[PET-OMat-S (machine-learned potential)] FeSi2 (space group Fm-3m), +2.4% biaxial strain in the (001) plane: E_strain = 7.564 meV per atom, average in-plane stress (tensile positive) = 4.593 GPa
[r2SCAN+SOC] LuScAs2O8 (space group I-4m2), +4.5% shear strain between [001] and [100]: E_strain = 6.056 meV per atom, shearing stress = 3.564 GPa
[Tersoff (force field)] Ge5Si (space group I-4m2, No. 119), +0.8% biaxial strain parallel to (001): E_strain = 1.327 meV per atom, average in-plane stress (tensile positive) = 1.208 GPa
[HSE06] CdHgSTe (space group R3m, No. 160), -3.6% biaxial strain parallel to (10-10): E_strain = 18.16 meV per atom, average in-plane stress (tensile positive) = -2.659 GPa
[PET-OMat-S (machine-learned potential)] Cs2Al2P2S (space group C2/m, No. 12), +1% biaxial strain parallel to (001): E_strain = 1.268 meV per atom, average in-plane stress (tensile positive) = 0.663 GPa
[WC] Tl3TeBr (space group C2/m), -3% biaxial strain in the (100) plane: E_strain = 4.845 meV per atom, average in-plane stress (tensile positive) = -0.778 GPa
[GFN1-xTB (tight binding)] Ge2Si (space group P3m1), -1.5% biaxial strain in the (0001) plane: E_strain = 5.225 meV per atom, average in-plane stress (tensile positive) = -2.414 GPa
[PBEsol] In3Ga2P3As2 (space group Imm2, No. 44), +2% equibiaxial strain in (001), other strain components zero: E_strain = 8.621 meV per atom, average in-plane stress (tensile positive) = 2.726 GPa